CaCdO₂ in P3₁21, trigonal by WC → frequency of the lowest Γ-point optical mode (negative values denote imaginary frequencies) 36.56 cm-1
MgZnPb2Br8 in C2/m, -4.5% uniaxial strain along [010], other dimensions held by r²SCAN+rVV10 → theoretical band gap E_g 2.73 eV
MnCo in Pm-3m by optB88-vdW → net magnetic moment μ 2.01 Bohr magnetons per atom
Ni₄SnSiO₈ in F-43m, cubic, pressurized to 2 GPa by r²SCAN (remark: without LO-TO splitting) → highest optical phonon frequency at Γ 778 cm-1